tetragonal CaBeZn2S4 (space group I-42m) by HSE06 hybrid DFT → calculated bandgap energy 3.50 eV
monoclinic Sc4FeSeS2 (space group P2/m) by DFT-LDA → calculated bandgap energy 0.00 eV
tetragonal MgAg2SnS4 (space group P-42m) by r2SCANh → calculated bandgap energy 1.61 eV
tetragonal Nb2MoSi2 (space group P4/mbm) by r2SCAN meta-GGA → calculated bandgap energy 0.00 eV
BiTeF (space group P63mc) by rev-vdW-DF2 → calculated bandgap energy 0.97 eV
monoclinic Si5Se5S (space group Cm), at the lattice parameters of Ge5Se5S by SOGGA → calculated bandgap energy 0.00 eV
monoclinic C12H12S4 (space group P21/c) by r2SCAN+D3(BJ) → calculated bandgap energy 1.55 eV
trigonal VPt2S2Se4 (space group P-3m1), spin-restricted by r2SCAN meta-GGA → calculated bandgap energy 0.00 eV